Q: What does r2SCAN+rVV10 give for the (01-13) face of Na2ZrSe2 (sodium zirconium selenide) (space group P-3m1, trigonal) (remark: perhaps lowered by a distortion)?
A: The γ_surf is 0.38 J/m².

Task: estimate the r2SCAN+rVV10 result for the (10-3) face of ordered NiGe0.75Si0.25 (space group P21/m, monoclinic) (spin-unpolarized).
Answer: γ_surf 1.79 J/m²

Task: estimate the r2SCAN+rVV10 result for the (011) face of Mo3N5 (molybdenum nitride) (space group Cmcm, orthorhombic).
Answer: γ_surf 1.13 J/m²

Task: estimate the DFT-r2SCAN result for the (111) face of BeCu4Si2S7 (space group Cc, monoclinic) (remark: may be polar).
Answer: γ_surf 0.52 J/m²

Q: What does DFT-r2SCAN give for the (012) surface of LaNbO4 (space group P21/c)?
A: The γ_surf is 0.87 J/m².

Task: estimate the r2SCAN+rVV10 result for the (31-42) face of KIn3Cl4 (potassium indium chloride) (space group R3m, rhombohedral).
Answer: γ_surf 0.25 J/m²

Q: What does DFT-r2SCAN give for the (411) surface of Li6O2Te (space group Fd-3m)?
A: The γ_surf is 0.78 J/m².

Task: estimate the r2SCAN+rVV10 result for the (110) face of Cu2GaAlTe4 (copper gallium aluminum telluride) (space group Pmn21, orthorhombic).
Answer: γ_surf 0.44 J/m²

Q: What does DFT-r2SCAN give for the (01-12) face of ScAl2Ge2 (scandium aluminum germanide) (space group P-3m1, trigonal)?
A: The γ_surf is 0.68 J/m².

Q: What does DFT-r2SCAN give for the (103) face of Au2ZnGeO4 (space group I-42d, tetragonal)?
A: The γ_surf is 0.98 J/m².

Task: estimate the DFT-r2SCAN result for the (010) face of C49 TiSi2.
Answer: γ_surf 1.80 J/m²

Task: estimate the DFT-r2SCAN result for the (101) face of Zr2Mo2C3 (zirconium molybdenum carbide) (space group C2/m, monoclinic).
Answer: γ_surf 2.22 J/m²

Task: estimate the r2SCAN+rVV10 result for the (111) face of half-Heusler MgLiSb (space group F-43m, cubic) (remark: perhaps lowered by a distortion).
Answer: γ_surf 0.12 J/m²

Q: What does DFT-r2SCAN give for the (100) face of CuV2O6 (copper vanadium oxide) (space group P21/c, monoclinic)?
A: The γ_surf is 0.63 J/m².

Task: estimate the DFT-r2SCAN result for the (211) surface of Sr4Ti3GeO12 (space group P4/m).
Answer: γ_surf 1.24 J/m²

Q: What does DFT-r2SCAN give for the (100) surface of La2GaN3 (space group C2/c)?
A: The γ_surf is 1.22 J/m².